DFT results

Calculations on Se2S [P2/c] (temperature: 900, bands: hse06, carriers: electrons, doping: 19) with AMSET without the carriers' screening of phonons (r2SCAN's bands fitted to HSE06's, with spin-orbit coupling) yield an intrinsic electron–polar-phonon scattering rate at 900 K of 17.4 per ps.
With AMSET without the carriers' screening of phonons (r2SCAN's bands fitted to HSE06's, with spin-orbit coupling), we obtain for TlCuS [P4/nmm] (temperature: 900, bands: hse06, carriers: electrons, doping: 19) an intrinsic electron–polar-phonon scattering rate at 900 K of 233.0 per ps and a Seebeck coefficient calculated with AMSET at 900 K and an electron concentration of 10¹⁹ cm⁻³ of -391 μV K⁻¹.
Calculations on LuCuZnAs2 [P3m1] (temperature: 900, carriers: electrons, doping: 19) with r²SCAN yield an intrinsic electron–polar-phonon scattering rate at 900 K of 111.4 per ps, a conduction-band deformation potential of 2.3 eV, an electronic dielectric constant supplied to AMSET of 16.4, a static dielectric constant ε_s (AMSET input) of 26.8, an effective polar-optical-phonon (POP) energy of 24 meV and an input longitudinal modulus for the AMSET calculation of 144 GPa.
Calculations on BiInSnGeTe6 [R3] (temperature: 900, bands: hse06, carriers: electrons, doping: 19) with AMSET without the carriers' screening of phonons (r2SCAN's bands fitted to HSE06's, with spin-orbit coupling) yield an intrinsic electron–polar-phonon scattering rate at 900 K of 174.4 per ps and a Seebeck coefficient calculated with AMSET at 900 K and an electron concentration of 10¹⁹ cm⁻³ of -428 μV K⁻¹.
Calculations on Ge4Te3Se [R3m] (temperature: 900, bands: hse06, carriers: electrons, doping: 19) with AMSET without the carriers' screening of phonons (r2SCAN's bands fitted to HSE06's, with spin-orbit coupling) yield an intrinsic electron–polar-phonon scattering rate at 900 K of 52.0 per ps and a Seebeck coefficient calculated with AMSET at 900 K and an electron concentration of 10¹⁹ cm⁻³ of -353 μV K⁻¹.